Computed values

According to PBEsol ΔSCF on r2SCAN geometries, a Sb dopant on an Y site (Sb_Y) in bixbyite Y2O3 (charge +2, on the Y site with 6 O at 2.28 Å, atom: Y with 6 O at 2.21 to 2.43 Å, 3.5 Å from the defect) (remark: such values missed their lab check, which had only other elements) has an Y 3d BE shift referenced to the same crystallographic site in the pristine host of 0.69 eV and an Y 3d XPS chemical shift vs. the mean of all yttrium sites in the defect-free crystal of 0.66 eV.